Computed values

formula & space group & functional & hole mass (along c) [m_e] & hole mass (along b) [m_e] & hole mass (along a) [m_e] \\
\hline
NaLi2IBr2 & Cmc2_1, orthorhombic & r2SCAN+rVV10 & 2.5 & 4.8 & 5.2 \\